- the reaction H2* → 2 H* on Al/Ni-terminated NiAl(110) precovered with 7.5 Cl per nm², 0.94 nm² cell: rev-vdW-DF2 H-H distance in the transition state (breaking bond) 1.25 Å, magnitude of the transition state's imaginary frequency (rigid slab) 843 cm-1, net Bader charge on the adsorbate in the transition state -0.27 e, zero-point correction to the forward barrier -0.08 eV
- the reaction H2* → 2 H* on Ru(0001) precovered with 2.9 tmm per nm², 1.02 nm² cell, tmm: trimethylenemethane: rev-vdW-DF2 H-H distance in the transition state (breaking bond) 1.06 Å, magnitude of the transition state's imaginary frequency (rigid slab) 554 cm-1, net Bader charge on the adsorbate in the transition state -0.12 e, zero-point correction to the forward barrier -0.06 eV
- reaction H2* → 2 H* on Al-terminated RuAl(100) precovered with 7.4 Al per nm², periodic surface cell of 1.07 square nanometres: rev-vdW-DF2 H-H distance in the transition state (breaking bond) 0.96 Å, magnitude of the transition state's imaginary frequency (rigid slab) 681 cm-1, net Bader charge on the adsorbate in the transition state -0.64 e, zero-point correction to the forward barrier -0.06 eV
- the reaction H2* → 2 H* on Mo(110) precovered with 5.3 Cl per nm², 1.12 nm² cell: rev-vdW-DF2 H-H distance in the transition state (breaking bond) 1.10 Å, magnitude of the transition state's imaginary frequency (rigid slab) 816 cm-1, net Bader charge on the adsorbate in the transition state -0.35 e, zero-point correction to the forward barrier -0.08 eV
- reaction H2* + Br* → HBr* + H* on Si-terminated C49-TiSi2(021) (axes a < c < b): rev-vdW-DF2 H-H distance in the transition state (breaking bond) 0.88 Å, H-Br distance in the transition state (forming bond) 1.86 Å, magnitude of the transition state's imaginary frequency (rigid slab) 251 cm-1, net Bader charge on the adsorbate in the transition state -0.62 e, zero-point correction to the forward barrier 0.02 eV